We ran transition-state theory with Eckart tunneling on PW6B95-D3(BJ)//ωB97X-D3(BJ) on the gas-phase silylation Hf(N(CH3)2)4 + Si2H6 → Hf(N(CH3)2)3(SiH3) + SiH3N(CH3)2 (remark: not checked against measurements) and found that its log10 k_HPL at 100 °C (k in cm³/molecule/s) is -21.8, its log10 k_HPL at 200 °C (k in cm³/molecule/s) is -20.7, its log10 k_HPL at 300 °C (k in cm³/molecule/s) is -19.9 and its log10 k_HPL at 400 °C (k in cm³/molecule/s) is -19.2.